{"formula": "Mn2CrTaO6", "sg": "R3", "xc": "r2SCAN+U", "largest local moment [μB]": 4.16, "volume magnetization μ0M [T]": 0.00, "lowest energy among non-FM spin configurations, referenced to FM [meV per magnetic atom]": -30}